BaScCuTe2Se (Cmc21, orthorhombic); MS1; computed smallest direct gap 0.764 eV
stannite Cu2HgSnSe4, biaxial ε∥ = +2%, (001) plane; PBEsol; computed bandgap energy 0.0 eV; vs measured: unstrained Cu2HgSnSe4 (tetragonal, I-42m): band gap 0.17 eV
Sn3Si2GeN8 (Cm, monoclinic), P = 2.5 GPa; HSE06; conduction-band effective mass 0.28 m_0
PtO2F (C2221); optB86b-vdW (remark: doubtful: it includes the strain energy of another functional's geometry); ΔEf -0.4 eV/atom
In3AlN3As (Pm), +1.2% biaxial strain in the (100) plane; PBEsol; mean atomic volume 17 Å3/atom
SrRuAl2 (Cmcm, orthorhombic), at the lattice parameters of SrNiAl2; PBEsol; computed bandgap energy 0.0 eV
Na5CoSeO2 (P4/mmm, tetragonal); r²SCAN; magnetic moment 0.2 Bohr magnetons per atom
CaLiSeF (P4/nmm); PBEsol; D_calc 3.615 g/cm³; mean nearest-neighbor separation 2.426 Å; lattice parameter a 3.903 Å; length of lattice vector c 8.742 Å; average Ca-site bond length (4 nearest neighbors) 2.333 Å
CoFe8Pt3 (P2/m, monoclinic); PBEsol; magnetic moment 1.9 Bohr magnetons per atom
Fe7Ni (Pmmm, orthorhombic), biaxially strained by -2.25% in the (001) plane, cell otherwise fixed; PBEsol; N(E) within ~0.2 eV of EF 1.225 states/eV per atom; DOS spin polarization near EF -4.23 %; largest atomic spin magnetic moment 2.418 Bohr magnetons; ΔE vs. the undeformed cell 17.65 meV per atom; mean biaxial stress (tension positive) -11.79 GPa
RuPt2CoGe2 (P-6m2, hexagonal); PBEsol; computed bandgap energy 0.0 eV
Ni2AuIn (P4/mmm, tetragonal); PET-OMat-S (machine-learned potential); energy relative to the ordered Fm-3m structure 45.58 meV per atom
Mn7Fe2O6 (C2/m, monoclinic); r²SCAN; computed bandgap energy 0.0 eV
Ni3Ge4 (C2/m); PBEsol; ΔEf -0.3 eV/atom
VSnS3Se (Ima2, orthorhombic); r²SCAN; N(E) within ~0.4 eV of EF 0.458 states/eV per atom; DOS spin polarization near EF 67.02 %; largest atomic spin magnetic moment 1.260 Bohr magnetons
Mg2PAs3 (Cmc21, orthorhombic); PBEsol; lowest zone-center optical phonon frequency (negative if imaginary) 33.79 1/cm